Calculated properties

r²SCAN gives Na2TaO3 (sodium tantalum oxide) (C2/m, no. 12) a volume of 11.6 Å³/atom.